DFT results

| crystal | symmetry | system | method | result | expt. |
|---|---|---|---|---|---|
| V12Ge3As | Fm-3 | - | PET-OMat-S (machine-learned potential) | enthalpy of formation -0.4 eV per atom | - |
| TlSe-type thallium monosulfide | - | (101) facet, 7.7 Å thick layer | DFT (r2SCAN) | theoretical band gap 1.5 eV | bulk TlS (I4/mcm): band gap = 0.9 eV |